First-principles data

| Crystal | System | Method | Remark | Activation energy (Ea) relative to the adsorbed reactant state [eV] |
|---|---|---|---|---|
| reaction Si2Cl6* → 2 SiCl3* on Si-terminated NbSi2(10-12) precovered with 3.9 CH3O per nm² | 1.53 nm² surface supercell | RPBE//rev-vdW-DF2 | the surface itself rearranges; the layer rearranges into a higher form than its reference, and a lower one may exist; an adsorbed state may be short-lived; only an estimate, as no saddle converged; the reactant is unbound in this method, so this means little | 1.74 |